{"compound": "matlockite-type BaFBr", "space_group": "P4/nmm", "method": "LDA", "m_e* [m₀]": 0.48}
{"compound": "K3NaCr2O8", "space_group": "#164", "system": "+2% (10-10) biaxial strain", "method": "LAK", "m_e* [m₀]": 4.25}
{"compound": "Sr2ScNbO6", "space_group": "#15", "method": "GGA-PBEsol", "atomic volume [Å³ per atom]": 12.9}
{"compound": "Ti2IrPdSi4", "space_group": "#6", "system": "uniaxially strained by +1.5% along [010]", "method": "r²SCAN", "unit-cell edge length a [Å]": 4.772, "unit cell dimension b [Å]": 3.956, "cell parameter along the c axis [Å]": 6.259, "calculated density [g/cm³]": 7.234, "average nearest-neighbor distance [Å]": 2.469, "minimum first-shell coordination distance d_min of Ir [Å]": 2.412}